DFT results

P213 RuSi(110) on F-43m GaN(110); r2SCAN+rVV10; work of separation (WoS): 2.81 J/m²; shortest interfacial contact distance: 1.74 Å; interface dipole: 0.80 eV
Mo2B/N-terminated diamond(001) contact; r²SCAN; interface energy E_int: 2.23 J/m²
Mg(0001) on N-ended Ti3AlN(111) (antiperovskite structure); r2SCAN+rVV10; interfacial cleavage energy: 1.97 J/m²; Wad (capped at 2γ_metal): 1.33 J/m²; angle of contact: 0 degrees; film–substrate separation: 1.38 Å
largely disordered IrPb on amorphous Al2O3 with 7 O/nm² between them; r²SCAN (remark: a learned potential made the glass; this method failed its lab check); WF_eff: 5.204 eV
vertical WTeS/MoSe2 heterostructure of monolayers; r2SCAN+rVV10; binding energy between the layers: 17.60 meV/Å²; interfacial distance: 3.433 Å; interface dipole: 0.044 eV
Fm-3m Rh(110) on Pna21 MgSiN2(010); r2SCAN+rVV10 (remark: this method failed a lab check: work of separation); work of separation (WoS): 2.37 J/m²
t-ZrO2(101)/orthorhombic Al2TiO5(010) interface; r2SCAN+rVV10; work of separation (WoS): 1.76 J/m²; shortest interfacial contact distance: 1.82 Å; interface dipole: -0.76 eV
interface of BaZrxHf1−xO3 (x = 0.25) with LaScxY1−xO3 (x = 0.25) on a (001) LaInO3 substrate; a dielectric-dependent hybrid with spin–orbit coupling (remark: this method failed a lab check: barrier for electrons); conduction band step from BaZr0.25Hf0.75O3 to LaSc0.25Y0.75O3: 1.508 eV
Os(0001) on YF3(010) (β-YF3 structure); r2SCAN+rVV10 (remark: this method failed a lab check: a work of adhesion's change between two substrates); interfacial cleavage energy: 0.51 J/m²; Wad (capped at 2γ_metal): 0.51 J/m²; angle of contact: 149 degrees
TaPd3/CdS(10-10) contact; r²SCAN; interface energy E_int: 0.98 J/m²
Na/diamond(110) contact; r2SCAN with HSE06 band edges (remark: this method failed its lab check); Ec − EF at the interface: 3.66 eV; EF − Ev at the interface: 1.63 eV
cubic YH2(110)/cubic RbF(100) interface; r2SCAN+rVV10; shortest interfacial contact distance: 2.27 Å; interface dipole: 1.91 eV
tetragonal Sr4As2O(001)/hexagonal SrIn2P2(0001) interface; r2SCAN+rVV10; work of separation (WoS): 1.06 J/m²; shortest interfacial contact distance: 2.76 Å; interface dipole: -2.29 eV
cubic MgAg(110)/rhombohedral YOF(0001) interface; r2SCAN+rVV10; shortest interfacial contact distance: 2.05 Å; interface dipole: 1.06 eV
Co(0001) on top of HfO2(100) (polar orthorhombic hafnia structure); r2SCAN+rVV10 (remark: this method failed a lab check: a work of adhesion's change between two substrates); interfacial cleavage energy: 1.40 J/m²; Wad (capped at 2γ_metal): 1.40 J/m²; angle of contact: 117 degrees
SiC(110) [F-43m]/pyrochlore Lu2Sn2O7(110) interface; r2SCAN+rVV10; work of separation (WoS): 1.54 J/m²; shortest interfacial contact distance: 1.68 Å; interface dipole: 1.44 eV
orthorhombic Ir3Si4(100)/orthorhombic Ag3Sn(001) interface; r2SCAN+rVV10; work of separation (WoS): 2.05 J/m²; shortest interfacial contact distance: 2.36 Å; Φ(Ir3Si4) − Φ(Ag3Sn): 0.30 eV
P42/mnm IrO2(110) on Fd-3m Ge(100); r2SCAN+rVV10; shortest interfacial contact distance: 1.81 Å; interface dipole: 1.60 eV
Cu3Au-type NbIr3(110)/tetragonal Bi2O2Se(103) interface; r2SCAN+rVV10 (remark: this method failed a lab check: work of separation); work of separation (WoS): 2.41 J/m²
Pnma LaYO3(100) on Fm-3m VN(100); r2SCAN+rVV10 (remark: an idealized interface; this method failed its lab check); clamped-ion inverse interface capacitance: 0.7 m²/F; clamped-ion EOT penalty: 0.2 Å
crystalline Sc3Hf gate on a-HfO2, with 7 O/nm² at the interface; r2SCAN with HSE06 band edges (remark: a learned potential made the glass; doubtful); EF − Ev at the interface: 4.558 eV
cubic TaN(100)/B2 LiTl(100) interface; r2SCAN+rVV10; work of separation (WoS): 1.17 J/m²; shortest interfacial contact distance: 2.01 Å; Φ(TaN) − Φ(LiTl): 0.53 eV
P63/mmc Cr2AlC(0001) on Fm-3m CsH(100); r2SCAN+rVV10; shortest interfacial contact distance: 1.64 Å
Zn(0001) on B2O3(01−11) (trigonal boria structure); r2SCAN+rVV10 (remark: this method failed a lab check: a work of adhesion's change between two substrates); interfacial cleavage energy: 0.29 J/m²; Wad (capped at 2γ_metal): 0.29 J/m²; angle of contact: 119 degrees